When the (110) surface of NbNiAl2 in P4/mmm (10.1 Å film) is calculated with PBEsol, the density of electronic states g(E) within roughly 0.2 eV on either side of the Fermi level is 0.472 states/eV per atom.
When Ta(Zr) (next to 3 C and 3 N) in Zr2TiCN2 in P3m1 (1/8 substitution) is calculated with r2SCAN, the substitution energy E_sub is 1.1 eV.
When Sc2Pd5PtSi in Cm is calculated with r2SCAN, the theoretical band gap Eg is 0.0 eV.
We ran DD-r²SCANH on Sb(Al) (site 4 of 4) in kyanite (Al2SiO5) (1/8 substitution) and found that its theoretical maximum bandgap in the neighbourhood of the Fermi energy is 5.936 eV and its theoretical ε(lowest unoccupied) − ε(highest occupied) is 5.936 eV. In experiments on undoped Al2SiO5 (kyanite, P-1), the band gap is 9.4 eV (300 K, normal-incidence specular reflectance).
We ran HSE06 on Ag3Te in Pm-3m (remark: doubtful) and found that its density of electronic states g(E) within roughly 0.4 eV on either side of the Fermi level is 0.188 states/eV per atom.
When a neutral Pd vacancy (site 2 of 5) in Sc3Pd12Sn in P4/mmm (32-atom cell, from the pure elements) is calculated with optB88-vdW (remark: doubtful: it includes the strain energy of another functional's geometry), the formation energy is 1.0 eV.
We ran PBEsol on Be(Al) in Ta3Al2C in P4_132 (1/8 substitution) and found that its substitution energy E_sub is 0.5 eV.
When Zn(Cu) (next to 8 Al and 2 Ru) in RuIrCu2Al8 in P422 (1/8 substitution) is calculated with r2SCAN, the substitution energy E_sub is 0.5 eV.